GaN, Li interstitial paired with Li on the Ga site, charge +1, spin 1, about Cs symmetry, nucleus: Ga with 4 N at 1.91 to 1.98 Å and 1 Li at 2.63 Å, 1.98 Å from the atom with the most spin, mean of 2 alike / PBEsol on HSE06 geometries (remark: the isotropic part lacks core polarization) / Fermi contact term for ⁶⁹Ga -32.0 MHz / b(⁶⁹Ga) (axial hf term, A∥ = a + 2b) 1.02 MHz
β-Ga2O3 [C2/m], N on O's site next to Sn on Ga's site, charge +1, spin 1/2, on the Ga site with 6 O at a mean 2.00 Å and the O site with 3 Ga at a mean 1.87 Å, about Cs symmetry, nucleus: Ga with 3 O at 1.82 to 1.85 Å and 1 N at 1.89 Å, 1.89 Å from the atom with the most spin, mean of 2 alike / DD-PBE0 on HSE06 geometries (remark: the isotropic part lacks core polarization) / Fermi contact term for ⁶⁹Ga -107 MHz / b(⁶⁹Ga) (axial hf term, A∥ = a + 2b) 2.36 MHz